Computed values

r2SCAN meta-GGA predicts that Ba2HfIrO6 (R-3m, rhombohedral) has a log-log slope of magnetic moment versus volume of 0.06 and a bulk modulus (K) of 134 GPa.

r2SCAN meta-GGA predicts that Mn3Pt5 (Cmmm) has a log-log slope of magnetic moment versus volume of 0.40 and a bulk modulus (K) of 199 GPa.

r2SCAN meta-GGA predicts that Nb4FeCo (I422, tetragonal) has a log-log slope of magnetic moment versus volume of 3.32 and a bulk modulus (K) of 180 GPa.

r2SCAN meta-GGA predicts that Lu2Co3Si5 (C2/c, monoclinic) has a log-log slope of magnetic moment versus volume of 4.70 and a bulk modulus (K) of 155 GPa.

r2SCAN meta-GGA predicts that cubic Laves phase EuPt2 has a log-log slope of magnetic moment versus volume of 0.04 and a bulk modulus (K) of 146 GPa.

r2SCAN meta-GGA predicts that Ni2PtS4 (Imma) has a log-log slope of magnetic moment versus volume of 4.30 and a bulk modulus (K) of 102 GPa.

r2SCAN meta-GGA gives Mn3Cu4Ge2 (P-62m, hexagonal) a log-log slope of magnetic moment versus volume of 0.57 and a bulk modulus (K) of 113 GPa.

r2SCAN meta-GGA predicts that PrNi5 (P6/mmm, hexagonal) (remark: 4f moments left out) has a log-log slope of magnetic moment versus volume of 1.28 and a bulk modulus (K) of 152 GPa.

r2SCAN meta-GGA predicts that MnPd2Ag (P4/mmm, tetragonal) has a log-log slope of magnetic moment versus volume of 0.17 and a bulk modulus (K) of 139 GPa.

r²SCAN+U gives La3MoO6 (R-3) a log-log slope of magnetic moment versus volume of 0.13 and a bulk modulus (K) of 116 GPa.

r2SCAN meta-GGA predicts that Nb2Ni3Ru3 (Pmmm, orthorhombic) has a log-log slope of magnetic moment versus volume of 7.82 and a bulk modulus (K) of 255 GPa.

r²SCAN+U predicts that BiNiTeO6 (P-31c) has a log-log slope of magnetic moment versus volume of -0.87 and a bulk modulus (K) of 132 GPa.